Relaxed structures from a DFT study of these cases:
- interstitial H in MoSi2 (I4/mmm)
- a neutral Mo vacancy in MoSi2 (I4/mmm)
- H trapped at a vacancy of Mo in MoSi2 (I4/mmm)
- a neutral Si vacancy in MoSi2 (I4/mmm)
- H trapped at a vacancy of Si in MoSi2 (I4/mmm)
- H migration by the interstitial mechanism in MoSi2 (I4/mmm)

They can include metastable forms, forms that only their symmetry keeps from distorting, and reference structures, such as a clean host or a free molecule. Many lattices were held, and may come from another functional. Learned potentials proposed many of the starting structures, and made any amorphous part.

A supercell (1 H, 64 Mo and 128 Si atoms), relaxed in r2SCAN:
193
Lattice="12.8122 0 -7.8202 0 -12.8122 -7.8202 -12.8122 0 -7.8202" pbc="T T T"
Si -3.206 -12.809 -20.835
Si 0.004 -12.809 -20.835
Si 0.001 -9.61 -20.839
Mo -1.602 -11.211 -19.551
Mo 1.602 -11.211 -19.551
Si -3.205 -9.613 -18.264
Si 0.002 -9.613 -18.263
Si 3.205 -9.61 -18.263
Si 0.026 -6.424 -18.276
Si -1.601 -4.952 -16.967
Si -8.007 -11.211 -16.929
Si -4.806 -11.212 -16.928
Si -1.601 -11.212 -16.928
Si 1.603 -11.212 -16.928
Si 4.804 -11.21 -16.929
Si 8.003 -11.205 -16.927
Si -4.81 -8.014 -16.927
Si -1.602 -8.021 -16.93
Si 1.607 -8.014 -16.927
Si 4.805 -8.008 -16.929
Si 1.609 -4.808 -16.93
H -1.602 -3.205 -16.544
Mo -6.407 -9.61 -15.641
Mo -3.204 -9.609 -15.641
Mo 0.001 -9.609 -15.641
Mo 3.204 -9.61 -15.641
Mo 6.405 -9.609 -15.641
Mo -6.405 -6.408 -15.64
Mo -3.204 -6.407 -15.64
Mo 0.001 -6.407 -15.64
Mo 3.202 -6.408 -15.64
Mo 0.002 -3.203 -15.638
Mo 3.199 -3.203 -15.641
Si -11.205 -11.205 -14.35
Si -8.008 -11.211 -14.353
Si -4.806 -11.212 -14.353
Si -1.601 -11.211 -14.353
Si 1.603 -11.211 -14.353
Si 4.804 -11.211 -14.353
Si 8.002 -11.205 -14.35
Si 11.211 -11.206 -14.35
Si -8.008 -8.008 -14.353
Si -4.81 -8.014 -14.35
Si 1.607 -8.014 -14.35
Si 4.805 -8.008 -14.353
Si 8.006 -8.007 -14.353
Si 4.804 -4.805 -14.353
Si -1.602 -8.013 -14.35
Si -4.81 -4.81 -14.349
Si -1.602 -4.822 -14.333
Si 1.606 -4.809 -14.349
Si -1.602 -1.585 -14.333
Si 1.607 -1.597 -14.349
Si 3.206 -12.811 -13.021
Si -9.606 -9.61 -13.019
Si -6.409 -9.609 -13.019
Si -3.204 -9.609 -13.018
Si 0.001 -9.609 -13.019
Si 3.206 -9.609 -13.019
Si 6.403 -9.61 -13.019
Si 9.609 -9.61 -13.018
Si -9.606 -6.408 -13.021
Si -6.408 -6.407 -13.018
Si -3.207 -6.41 -13.015
Si 0.004 -6.41 -13.014
Si 3.205 -6.407 -13.018
Si 6.403 -6.408 -13.02
Si 9.61 -6.407 -13.022
Si -6.407 -3.203 -13.017
Si -3.205 -3.203 -13.012
Si 0.002 -3.203 -13.013
Si 3.204 -3.203 -13.017
Si 6.402 -3.203 -13.021
Si 3.205 0 -13.018
Mo -8.008 -11.211 -11.731
Mo -4.807 -11.209 -11.732
Mo -1.602 -11.21 -11.731
Mo 1.604 -11.209 -11.732
Mo 4.805 -11.211 -11.731
Mo 8.007 -11.211 -11.73
Mo -11.209 -8.01 -11.732
Mo -8.007 -8.008 -11.731
Mo -4.805 -8.008 -11.73
Mo -1.601 -8.008 -11.731
Mo 1.602 -8.008 -11.73
Mo 4.804 -8.008 -11.731
Mo 8.006 -8.01 -11.732
Mo 11.211 -8.009 -11.731
Mo -8.007 -4.805 -11.731
Mo -4.804 -4.805 -11.73
Mo -1.601 -4.805 -11.73
Mo 1.601 -4.806 -11.73
Mo 4.804 -4.805 -11.731
Mo 8.005 -4.806 -11.732
Mo 11.211 -4.809 -11.722
Mo -4.804 -1.602 -11.731
Mo -1.601 -1.601 -11.73
Mo 1.601 -1.601 -11.73
Mo 4.805 -1.602 -11.731
Si -3.228 -12.795 -10.456
Si 0.026 -12.795 -10.456
Si 9.583 -6.424 -10.456
Si 9.582 -3.203 -10.461
Si -6.408 -9.608 -10.443
Si -3.205 -9.606 -10.443
Si 0.002 -9.606 -10.443
Si 3.205 -9.609 -10.443
Si 6.405 -9.61 -10.443
Si -9.604 -6.408 -10.444
Si -6.406 -6.406 -10.442
Si -3.203 -6.407 -10.441
Si 0.001 -6.407 -10.441
Si 3.203 -6.406 -10.442
Si 6.402 -6.408 -10.443
Si -9.605 -3.203 -10.444
Si -6.406 -3.203 -10.442
Si -3.204 -3.203 -10.44
Si 0.001 -3.203 -10.441
Si 3.203 -3.203 -10.442
Si 6.402 -3.204 -10.444
Si -6.406 0 -10.442
Si -3.203 0 -10.441
Si 0.001 0 -10.441
Si 3.203 0 -10.442
Si 6.402 0.001 -10.443
Si -1.601 -11.198 -9.11
Si 1.607 -11.206 -9.107
Si -4.806 -8.007 -9.108
Si -1.601 -8.007 -9.108
Si 1.603 -8.007 -9.108
Si 4.804 -8.008 -9.109
Si -8.007 -4.805 -9.108
Si -4.805 -4.805 -9.108
Si -1.601 -4.805 -9.107
Si 1.602 -4.805 -9.108
Si 4.804 -4.805 -9.108
Si 8 -4.809 -9.11
Si -11.204 -1.599 -9.11
Si -8.007 -1.602 -9.108
Si -4.805 -1.602 -9.108
Si -1.601 -1.602 -9.107
Si 1.602 -1.602 -9.108
Si 4.804 -1.602 -9.108
Si 8.001 -1.598 -9.11
Si 11.211 -1.455 -9.146
Mo -3.204 -9.61 -7.82
Mo 0.001 -9.61 -7.821
Mo 3.204 -9.609 -7.821
Mo -6.407 -6.406 -7.821
Mo -3.203 -6.406 -7.82
Mo 0 -6.407 -7.82
Mo 3.204 -6.407 -7.821
Mo -6.407 -3.203 -7.821
Mo -3.203 -3.203 -7.819
Mo 0 -3.203 -7.819
Mo 3.205 -3.203 -7.821
Mo 6.41 -3.203 -7.821
Mo 9.605 -3.204 -7.817
Mo -9.61 0.001 -7.82
Mo -6.407 -0.001 -7.821
Mo -3.203 -0.001 -7.82
Mo 0 0 -7.82
Mo 3.204 0 -7.821
Mo 6.407 0.001 -7.82
Mo 9.608 0.001 -7.82
Si -1.601 -8.008 -6.533
Si 1.603 -8.008 -6.533
Si -4.806 -4.805 -6.533
Si -1.601 -4.806 -6.532
Si 1.604 -4.805 -6.534
Si 4.805 -4.805 -6.533
Si -8.008 -1.602 -6.533
Si -4.806 -1.602 -6.533
Si -1.601 -1.601 -6.532
Si 1.604 -1.602 -6.533
Si 4.805 -1.602 -6.533
Si 8.002 -1.597 -6.529
Si 0 -6.407 -5.202
Si -3.202 -3.203 -5.201
Si 0 -3.204 -5.201
Si 3.207 -3.203 -5.201
Si -6.409 0.001 -5.2
Si -3.202 0 -5.202
Si 0 0 -5.202
Si 6.405 0.001 -5.197
Mo 1.604 -4.806 -3.912
Mo -4.806 -1.601 -3.912
Mo -1.601 -1.599 -3.901
Mo 1.605 -1.6 -3.912
Mo 4.805 -1.602 -3.911
Si 0.027 -3.204 -2.64
Si 3.208 0.001 -2.623
Mo 0.001 0 0

A supercell (1 H, 63 Mo and 128 Si atoms), relaxed in r2SCAN:
192
Lattice="12.8122 0 -7.8202 0 -12.8122 -7.8202 -12.8122 0 -7.8202" pbc="T T T"
Si 0 -9.607 -20.843
Mo -1.598 -11.215 -19.556
Mo 1.597 -11.215 -19.556
Mo -4.805 -11.211 -19.547
Mo 4.805 -11.211 -19.547
Mo -1.602 -8.008 -19.547
Mo 1.601 -8.008 -19.547
Si -3.203 -9.61 -18.264
Si 0 -9.605 -18.262
Si 3.202 -9.61 -18.264
Si 0 -6.404 -18.263
Si -8.005 -11.2 -16.931
Si -4.808 -11.209 -16.927
Si -1.605 -11.208 -16.931
Si 1.604 -11.208 -16.931
Si 4.807 -11.209 -16.927
Si 8.005 -11.2 -16.931
Si -4.806 -8.007 -16.926
Si -1.603 -8.005 -16.927
Si 1.603 -8.005 -16.927
Si 4.805 -8.007 -16.927
Si -1.612 -4.808 -16.931
Si 1.612 -4.808 -16.931
Mo -9.598 -9.598 -15.637
Mo -6.404 -9.609 -15.638
Mo -3.202 -9.61 -15.639
Mo 0 -9.607 -15.64
Mo 3.202 -9.61 -15.639
Mo 6.403 -9.609 -15.638
Mo 9.597 -9.597 -15.637
Mo -6.406 -6.406 -15.639
Mo -3.204 -6.409 -15.638
Mo 0 -6.387 -15.64
Mo 3.203 -6.409 -15.638
Mo 6.406 -6.406 -15.639
Mo -3.215 -3.215 -15.637
Mo 0 -3.198 -15.643
Mo 3.215 -3.215 -15.637
Si -11.262 -11.262 -14.395
Si 11.261 -11.262 -14.395
Si -4.809 -11.209 -14.353
Si -1.608 -11.204 -14.357
Si 1.608 -11.204 -14.357
Si 4.809 -11.208 -14.353
Si -4.807 -8.006 -14.352
Si -1.604 -8.003 -14.353
Si 1.604 -8.003 -14.353
Si 4.806 -8.006 -14.352
Si -1.551 -1.551 -14.395
Si 1.551 -1.551 -14.395
Si -8.011 -11.201 -14.345
Si 8.01 -11.201 -14.345
Si -8.002 -8.002 -14.348
Si 8.002 -8.002 -14.348
Si -4.811 -4.811 -14.348
Si -1.612 -4.802 -14.345
Si 1.612 -4.802 -14.345
Si 4.81 -4.81 -14.348
Si -9.624 -9.623 -13.023
Si -6.406 -9.609 -13.016
Si -3.209 -9.604 -13.019
Si 0 -9.599 -13.018
Si 3.208 -9.604 -13.019
Si 6.406 -9.609 -13.016
Si 9.623 -9.623 -13.023
Si -9.609 -6.406 -13.016
Si -6.406 -6.406 -13.015
Si -3.204 -6.406 -13.016
Si 0 -6.402 -13.016
Si 3.203 -6.406 -13.016
Si 6.406 -6.406 -13.015
Si 9.609 -6.406 -13.016
Si -6.407 -3.203 -13.016
Si -3.189 -3.189 -13.023
Si 0 -3.205 -13.023
Si 3.189 -3.189 -13.023
Si 6.406 -3.203 -13.016
Si -3.205 0 -13.023
Si 0 0 -13.012
Si 3.205 0 -13.023
Mo -4.803 -11.21 -11.731
Mo -1.598 -11.214 -11.72
Mo 1.598 -11.214 -11.72
Mo 4.802 -11.21 -11.731
Mo -8.009 -8.009 -11.73
Mo -4.805 -8.007 -11.728
Mo -1.602 -8.01 -11.731
Mo 1.602 -8.01 -11.731
Mo 4.805 -8.007 -11.728
Mo 8.009 -8.009 -11.73
Mo -8.008 -4.805 -11.728
Mo -4.803 -4.803 -11.73
Mo -1.602 -4.805 -11.726
Mo 1.601 -4.805 -11.726
Mo 4.803 -4.803 -11.73
Mo 8.007 -4.805 -11.728
Mo -4.805 -1.602 -11.726
Mo -1.598 -1.598 -11.736
Mo 1.597 -1.598 -11.736
Mo 4.804 -1.602 -11.726
Si 0 0 -10.451
Si -6.41 -9.607 -10.441
Si -3.209 -9.604 -10.442
Si 0 -9.617 -10.429
Si 3.208 -9.604 -10.442
Si 6.41 -9.607 -10.441
Si -9.607 -6.41 -10.441
Si -6.406 -6.406 -10.442
Si -3.206 -6.402 -10.441
Si 0 -6.408 -10.443
Si 3.206 -6.402 -10.441
Si 6.406 -6.406 -10.442
Si 9.606 -6.41 -10.441
Si -9.604 -3.209 -10.442
Si -6.403 -3.206 -10.441
Si -3.203 -3.203 -10.443
Si 0 -3.208 -10.441
Si 3.202 -3.203 -10.443
Si 6.402 -3.206 -10.441
Si 9.603 -3.209 -10.442
Si -6.409 0 -10.443
Si -3.208 0 -10.441
Si 3.207 0 -10.441
Si 6.408 0 -10.443
Si -1.652 -11.16 -9.079
Si 1.652 -11.161 -9.079
Si -4.807 -8.006 -9.104
Si -1.612 -8.005 -9.111
Si 1.612 -8.005 -9.111
Si 4.806 -8.006 -9.104
Si -8.006 -4.806 -9.104
Si -4.806 -4.805 -9.106
Si -1.603 -4.807 -9.106
Si 1.603 -4.807 -9.107
Si 4.805 -4.805 -9.106
Si 8.005 -4.807 -9.104
Si -11.16 -1.652 -9.079
Si 11.16 -1.653 -9.079
Si -8.005 -1.612 -9.111
Si -4.808 -1.603 -9.107
Si -1.605 -1.604 -9.111
Si 1.604 -1.604 -9.111
Si 4.807 -1.603 -9.107
Si 8.005 -1.612 -9.111
Mo 0 -9.614 -7.823
Mo -3.204 -6.404 -7.818
Mo 0 -6.426 -7.82
Mo 3.203 -6.404 -7.818
Mo -6.404 -3.203 -7.818
Mo -3.202 -3.202 -7.818
Mo 0 -3.206 -7.82
Mo 3.202 -3.202 -7.818
Mo 6.403 -3.203 -7.818
Mo -9.615 0 -7.823
Mo -6.426 0 -7.82
Mo -3.206 0 -7.82
Mo 0 0 -7.824
Mo 3.205 0 -7.82
Mo 6.425 0 -7.82
Mo 9.614 0 -7.823
Si -1.612 -8.01 -6.525
Si 1.611 -8.01 -6.525
Si -4.807 -4.806 -6.532
Si -1.604 -4.809 -6.532
Si 1.604 -4.809 -6.532
Si 4.806 -4.806 -6.532
Si -8.011 -1.612 -6.525
Si -4.809 -1.604 -6.532
Si -1.608 -1.608 -6.536
Si 1.608 -1.608 -6.537
Si 4.809 -1.604 -6.533
Si 8.01 -1.612 -6.525
Si 0 0 -5.251
Si 0 -6.41 -5.196
Si -3.209 -3.209 -5.198
Si 0 -3.213 -5.198
Si 3.208 -3.208 -5.198
Si -6.41 0 -5.196
Si -3.213 0 -5.198
Si 3.213 0 -5.198
Si 6.41 0 -5.196
Mo -1.603 -4.803 -3.911
Mo 1.602 -4.803 -3.911
Mo -4.803 -1.602 -3.911
Mo -1.598 -1.598 -3.899
Mo 1.598 -1.598 -3.899
Mo 4.802 -1.602 -3.911
Si 0 0.001 -2.788
Si 0 -3.196 -2.609
Si -3.196 0 -2.609
Si 3.195 0 -2.608
H -0.005 -0.01 -1.253

A supercell (1 H, 63 Mo and 128 Si atoms), relaxed in r2SCAN:
192
Lattice="12.8122 0 -7.8202 0 -12.8122 -7.8202 -12.8122 0 -7.8202" pbc="T T T"
Si -0.009 -9.6 -20.835
Mo -1.598 -11.215 -19.554
Mo -4.806 -11.21 -19.547
Mo 1.597 -11.21 -19.548
Mo 4.8 -11.212 -19.55
Mo -1.603 -8.007 -19.546
Mo 1.601 -8.006 -19.545
Si -3.203 -9.609 -18.263
Si -0.002 -9.603 -18.257
Si 3.203 -9.609 -18.259
Si -0.004 -6.405 -18.263
Si -8.006 -11.197 -16.934
Si -4.808 -11.208 -16.928
Si -1.606 -11.209 -16.927
Si 1.602 -11.208 -16.925
Si 4.808 -11.209 -16.927
Si 8.015 -11.203 -16.932
Si -4.806 -8.006 -16.928
Si -1.606 -8.005 -16.926
Si 1.602 -8.005 -16.926
Si 4.807 -8.008 -16.927
Si -1.616 -4.803 -16.931
Si 1.608 -4.811 -16.935
Mo -9.609 -9.612 -15.64
Mo -6.408 -9.61 -15.64
Mo -3.205 -9.609 -15.64
Mo -0.001 -9.606 -15.639
Mo 3.203 -9.608 -15.639
Mo 6.404 -9.611 -15.64
Mo -3.204 -6.408 -15.64
Mo -0.001 -6.388 -15.64
Mo 3.203 -6.405 -15.639
Mo 0 -3.205 -15.64
Si -4.809 -11.208 -14.353
Si -1.607 -11.208 -14.353
Si 1.602 -11.208 -14.352
Si 4.809 -11.209 -14.354
Si 11.25 -11.249 -14.384
Si -8.004 -8.003 -14.351
Si -4.806 -8.006 -14.352
Si -1.606 -8.004 -14.353
Si 1.602 -8.004 -14.354
Si 4.807 -8.007 -14.353
Si 8.01 -8.011 -14.355
Si -4.802 -4.801 -14.355
Si 4.808 -4.809 -14.351
Si -1.562 -1.563 -14.384
Si -11.243 -11.195 -14.343
Si -8.011 -11.198 -14.346
Si 8.014 -11.202 -14.349
Si -1.615 -4.803 -14.347
Si 1.608 -4.806 -14.344
Si 1.569 -1.617 -14.343
Si -9.618 -9.615 -13.017
Si -6.405 -9.608 -13.016
Si -3.206 -9.609 -13.018
Si -0.002 -9.603 -13.023
Si 3.201 -9.607 -13.021
Si 6.408 -9.607 -13.019
Si 9.622 -9.624 -13.024
Si -9.608 -6.405 -13.017
Si -6.403 -6.406 -13.017
Si -3.208 -6.405 -13.018
Si -0.003 -6.403 -13.017
Si 3.204 -6.407 -13.017
Si 6.409 -6.406 -13.017
Si 9.604 -6.407 -13.018
Si -6.404 -3.205 -13.019
Si -3.19 -3.188 -13.024
Si -0.009 -3.212 -13.015
Si 3.194 -3.197 -13.017
Si 6.407 -3.204 -13.016
Si -3.204 0 -13.022
Si 0.005 0 -13.013
Si 3.195 0 -13.016
Mo -4.806 -11.211 -11.733
Mo -1.601 -11.212 -11.73
Mo 1.598 -11.21 -11.719
Mo 4.803 -11.211 -11.732
Mo -8.01 -8.009 -11.731
Mo -4.804 -8.01 -11.729
Mo -1.605 -8.005 -11.734
Mo 1.601 -8.007 -11.734
Mo 4.804 -8.008 -11.729
Mo 8.008 -8.009 -11.731
Mo -8.008 -4.804 -11.729
Mo -4.804 -4.803 -11.731
Mo -1.603 -4.804 -11.726
Mo 1.601 -4.806 -11.725
Mo 4.803 -4.803 -11.731
Mo 8.008 -4.802 -11.729
Mo -4.806 -1.602 -11.727
Mo -1.597 -1.597 -11.734
Mo 1.597 -1.602 -11.728
Mo 4.8 -1.6 -11.73
Si -6.406 -9.609 -10.442
Si -3.191 -9.625 -10.435
Si -0.024 -9.592 -10.448
Si 3.209 -9.604 -10.449
Si 6.409 -9.607 -10.444
Si -9.607 -6.409 -10.442
Si -6.405 -6.407 -10.443
Si -3.207 -6.406 -10.442
Si -0.004 -6.407 -10.443
Si 3.205 -6.403 -10.442
Si 6.408 -6.405 -10.443
Si 9.605 -6.406 -10.442
Si -9.603 -3.208 -10.449
Si -6.403 -3.205 -10.444
Si -3.203 -3.203 -10.443
Si -0.002 -3.209 -10.436
Si 3.203 -3.203 -10.439
Si 6.406 -3.203 -10.442
Si 9.621 -3.187 -10.435
Si -6.407 0 -10.443
Si -3.209 0 -10.44
Si -0.002 0 -10.446
Si 3.207 0 -10.435
Si 6.409 0 -10.442
Si -1.55 -11.259 -9.073
Si 1.582 -11.12 -9.124
Si -4.803 -8.011 -9.106
Si -1.616 -8.009 -9.111
Si 1.608 -8.001 -9.115
Si 4.807 -8.003 -9.105
Si -8.006 -4.809 -9.105
Si -4.806 -4.806 -9.108
Si -1.606 -4.807 -9.106
Si 1.602 -4.807 -9.106
Si 4.807 -4.804 -9.107
Si 8.009 -4.801 -9.106
Si -11.23 -1.693 -9.124
Si -8.006 -1.615 -9.113
Si -4.808 -1.604 -9.107
Si -1.605 -1.603 -9.107
Si 1.602 -1.604 -9.104
Si 4.808 -1.603 -9.106
Si 8.015 -1.609 -9.112
Si 11.262 -1.553 -9.073
H -11.376 0 -8.322
Mo -3.204 -9.607 -7.82
Mo 0 -9.607 -7.82
Mo -6.406 -6.406 -7.82
Mo -3.204 -6.404 -7.82
Mo -0.001 -6.424 -7.82
Mo 3.203 -6.407 -7.819
Mo 6.406 -6.406 -7.82
Mo -9.609 -3.2 -7.82
Mo -6.408 -3.202 -7.819
Mo -3.205 -3.203 -7.82
Mo -0.001 -3.206 -7.819
Mo 3.203 -3.203 -7.818
Mo 6.404 -3.201 -7.82
Mo 9.608 -3.205 -7.82
Mo -9.665 0 -7.83
Mo -6.436 0 -7.821
Mo -3.211 0 -7.82
Mo -0.002 0 -7.818
Mo 3.204 0 -7.818
Mo 6.424 0 -7.82
Mo 9.617 0 -7.819
Si -1.615 -8.008 -6.527
Si 1.608 -8.005 -6.524
Si -4.806 -4.806 -6.532
Si -1.606 -4.808 -6.533
Si 1.602 -4.808 -6.533
Si 4.807 -4.805 -6.532
Si -8.011 -1.614 -6.526
Si -4.809 -1.604 -6.533
Si -1.607 -1.604 -6.532
Si 1.602 -1.604 -6.532
Si 4.809 -1.603 -6.534
Si 8.014 -1.61 -6.528
Si -0.002 -6.409 -5.197
Si -3.206 -3.203 -5.198
Si -0.002 -3.209 -5.203
Si 3.202 -3.205 -5.201
Si -6.41 0 -5.196
Si -3.211 0 -5.201
Si -0.001 0 -5.192
Si 3.206 0 -5.204
Si 6.412 0 -5.199
Mo -1.605 -4.807 -3.914
Mo 1.601 -4.805 -3.913
Mo -4.806 -1.601 -3.913
Mo -1.601 -1.6 -3.91
Mo 1.598 -1.601 -3.899
Mo 4.803 -1.601 -3.912
Si -0.024 -3.22 -2.628
Si -3.205 0 -2.617
Si -0.016 0 -2.637
Si 3.223 0 -2.636

A supercell (1 H, 64 Mo and 127 Si atoms), relaxed in r2SCAN:
192
Lattice="12.8122 0 -7.8202 0 -12.8122 -7.8202 -12.8122 0 -7.8202" pbc="T T T"
Si 0.002 -9.611 -20.84
Mo -1.6 -11.21 -19.55
Mo -4.795 -11.214 -19.549
Mo 1.601 -11.21 -19.545
Mo 4.805 -11.21 -19.545
Si -3.207 -9.613 -18.26
Si 0 -9.609 -18.259
Si 3.203 -9.608 -18.258
Si 0.004 -6.402 -18.259
Si -8.039 -11.242 -16.957
Si -4.819 -11.22 -16.936
Si -1.602 -11.212 -16.929
Si 1.601 -11.21 -16.923
Si 4.805 -11.21 -16.923
Si 8.008 -11.212 -16.93
Si -4.807 -8.009 -16.93
Si -1.6 -8.009 -16.929
Si 1.603 -8.007 -16.93
Si 4.803 -8.007 -16.93
Si -1.6 -4.803 -16.93
Si 1.611 -4.791 -16.936
Mo -9.609 -9.611 -15.635
Mo -6.409 -9.612 -15.641
Mo -3.205 -9.608 -15.64
Mo -0.005 -9.605 -15.643
Mo 3.203 -9.604 -15.649
Mo 6.411 -9.604 -15.643
Mo -6.406 -6.408 -15.64
Mo -3.203 -6.406 -15.64
Mo -0.001 -6.404 -15.639
Mo 3.203 -6.403 -15.641
Mo -3.201 -3.204 -15.64
Mo 0.002 -3.201 -15.641
Mo 3.203 -3.2 -15.635
Mo 0.002 0 -15.635
Si -11.21 -11.212 -14.352
Si -8.008 -11.211 -14.352
Si -4.807 -11.211 -14.353
Si 11.213 -11.211 -14.352
Si -8.008 -8.01 -14.352
Si -4.807 -8.01 -14.351
Si -1.599 -4.802 -14.351
Si 1.602 -4.802 -14.352
Si 4.804 -4.802 -14.352
Si -1.599 -1.601 -14.352
Si 1.602 -1.601 -14.352
Si -1.599 -11.212 -14.35
Si 1.614 -11.223 -14.339
Si 4.791 -11.223 -14.339
Si 8.005 -11.212 -14.35
Si -1.599 -8.01 -14.349
Si 1.603 -8.01 -14.35
Si 4.803 -8.01 -14.349
Si 8.005 -8.01 -14.349
Si -4.807 -4.802 -14.349
Si -9.609 -9.612 -13.019
Si -6.408 -9.61 -13.02
Si -3.2 -9.612 -13.019
Si 0.018 -9.627 -13.019
Si 3.203 -9.62 -13.02
Si 6.389 -9.627 -13.019
Si 9.606 -9.612 -13.019
Si -9.609 -6.404 -13.02
Si -6.409 -6.402 -13.019
Si -3.203 -6.406 -13.021
Si 0.003 -6.41 -13.019
Si 3.203 -6.408 -13.02
Si 6.403 -6.41 -13.019
Si 9.609 -6.406 -13.021
Si -6.424 -3.186 -13.019
Si -3.207 -3.2 -13.019
Si 0.001 -3.202 -13.02
Si 3.203 -3.2 -13.019
Si 6.405 -3.202 -13.02
Si -3.205 0 -13.02
Si 0.003 0 -13.019
Si 3.203 0 -13.001
Mo 1.556 -11.166 -11.764
Mo 4.85 -11.166 -11.764
Mo -7.963 -1.647 -11.764
Mo -4.806 -11.21 -11.73
Mo -1.611 -11.214 -11.728
Mo -11.211 -8.009 -11.73
Mo -8.007 -8.009 -11.73
Mo -4.804 -8.007 -11.73
Mo -1.603 -8.006 -11.73
Mo 1.605 -7.998 -11.728
Mo 4.802 -7.998 -11.728
Mo 8.009 -8.006 -11.73
Mo 11.21 -8.007 -11.73
Mo -11.208 -4.814 -11.728
Mo -8.011 -4.814 -11.728
Mo -4.803 -4.806 -11.73
Mo -1.602 -4.805 -11.73
Mo 1.601 -4.803 -11.73
Mo 4.805 -4.803 -11.73
Mo 8.008 -4.805 -11.73
Mo 11.209 -4.806 -11.73
Mo -4.795 -1.598 -11.728
Mo -1.6 -1.602 -11.73
Mo 1.601 -1.602 -11.725
Mo 4.805 -1.602 -11.725
Si 3.203 -9.682 -10.449
Si -6.406 -9.609 -10.438
Si -3.199 -9.613 -10.439
Si -0.001 -9.609 -10.439
Si 6.407 -9.608 -10.439
Si -9.609 -6.399 -10.441
Si -6.41 -6.402 -10.439
Si -3.203 -6.406 -10.44
Si 0.004 -6.41 -10.439
Si 3.203 -6.413 -10.441
Si 6.402 -6.41 -10.439
Si 9.609 -6.406 -10.44
Si -6.406 -3.204 -10.439
Si -3.207 -3.199 -10.439
Si 0 -3.203 -10.438
Si 3.203 -3.204 -10.437
Si 6.406 -3.203 -10.438
Si 9.613 -3.199 -10.439
Si -9.609 -3.131 -10.449
Si -6.479 0 -10.449
Si -3.21 0 -10.441
Si -0.001 0 -10.437
Si 3.203 0 -10.43
Si 6.407 0 -10.437
H -9.598 -0.022 -9.549
Si -1.588 -11.22 -9.116
Si 1.633 -11.242 -9.137
Si -4.806 -8.009 -9.109
Si -1.6 -8.01 -9.11
Si 1.611 -8.021 -9.116
Si 4.795 -8.021 -9.116
Si -8.018 -4.791 -9.116
Si -4.807 -4.803 -9.11
Si -1.6 -4.803 -9.109
Si 1.603 -4.805 -9.109
Si 4.803 -4.805 -9.109
Si 8.007 -4.803 -9.109
Si -11.18 -1.57 -9.138
Si -8.039 -1.57 -9.138
Si -4.818 -1.592 -9.116
Si -1.602 -1.6 -9.109
Si 1.601 -1.602 -9.102
Si 4.805 -1.602 -9.102
Si 8.008 -1.6 -9.109
Si 11.224 -1.592 -9.116
Mo -3.201 -9.608 -7.819
Mo 0.002 -9.612 -7.821
Mo -6.406 -6.404 -7.819
Mo -3.203 -6.406 -7.82
Mo -0.001 -6.408 -7.819
Mo 3.203 -6.409 -7.821
Mo -6.409 -3.201 -7.821
Mo -3.205 -3.204 -7.819
Mo -0.005 -3.207 -7.823
Mo 3.203 -3.208 -7.829
Mo 6.411 -3.207 -7.823
Mo -9.608 -0.001 -7.793
Mo -6.409 0 -7.815
Mo -3.206 0 -7.821
Mo -0.005 0 -7.829
Mo 3.203 0 -7.809
Mo 6.411 0 -7.829
Mo 9.612 0 -7.821
Si -1.599 -8.01 -6.531
Si 1.602 -8.01 -6.532
Si -4.807 -4.802 -6.531
Si -1.599 -4.802 -6.529
Si 1.603 -4.802 -6.529
Si 4.803 -4.802 -6.529
Si -8.008 -1.601 -6.532
Si -4.807 -1.601 -6.532
Si -1.599 -1.6 -6.529
Si 1.614 -1.588 -6.519
Si 4.792 -1.589 -6.519
Si 8.005 -1.6 -6.529
Si 0.003 -6.402 -5.199
Si -3.2 -3.2 -5.199
Si 0.018 -3.186 -5.199
Si 3.203 -3.192 -5.2
Si -6.409 0 -5.199
Si -3.201 0 -5.2
Si 0.011 0 -5.2
Si 6.395 0 -5.2
Si 3.203 0 -5.062
Mo -4.806 -1.602 -3.91
Mo -1.611 -1.598 -3.908
Mo 1.556 -1.647 -3.944
Si -0.001 -3.204 -2.619
Si -3.196 0 -2.621
Si 0.072 0 -2.629
